Computed values

With SevenNet-0 (machine-learned potential), we obtain for Sn3Ge2Si (I-4m2, tetragonal) a bulk modulus of 50 GPa.

Calculations on MgTi4SnC2 (P-6m2, hexagonal) with r2SCAN+rVV10 yield a theoretical band gap of 0.00 eV.

Calculations on Ti3Mo (Immm, orthorhombic) with PET-OMAD-S (machine-learned potential) yield a lowest optical phonon at the zone centre (negative if imaginary) of 113.7 cm⁻¹.

With DFT-r2SCAN, we obtain for NiSn4 (I4/mmm) (+2.4% biaxial strain in the (001) plane, other dimensions held) a mean distance to the nearest neighbour of 2.737 Å, a shortest distance from Sn to its first shell of neighbours of 2.737 Å and a longest distance from Sn to its first shell of neighbours of 3.175 Å.

With PET-OMat-S (machine-learned potential), we obtain for Cd4MgBeSe5Te (Cm, monoclinic) (remark: without LO-TO splitting) a top optical phonon of 455 cm-1.

Calculations on TaIr2Ga (I4/mmm, tetragonal) with DFT-r2SCAN yield a theoretical band gap of 0.00 eV.

With PET-OMat-S (machine-learned potential), we obtain for Ni2CuGa (P4/mmm, tetragonal) a volume of 11.7 Å³/atom.

Calculations on AsCrF6 (R-3, rhombohedral) with PET-OMat-S (machine-learned potential) yield an elastic constant C44 of 39.48 GPa, a Poisson's ratio (Hill average) of 0.143, a longitudinal speed of sound in a polycrystal of 4.417 km/s, a transverse speed of sound in a polycrystal of 2.850 km/s and an elastic Debye temperature of 380.9 K.